At the MACE-MPA-0+D3(BJ) (machine-learned potential) level, AuAlS2 (space group R-3m) (remark: without LO-TO splitting) shows a highest zone-center phonon of 437 cm-1.
According to r2SCAN+D3(BJ)-ATM, BaAu2O2 (space group #141) has a volume of 19 Å³/atom.
According to rMS-RPBEl, ScMnRhPt (space group F-43m) has a magnetic moment of 1.2 μB/atom.
At the r²SCAN level, Mg2Ge2P3Bi (space group #5) shows a calculated band gap of 1.1 eV.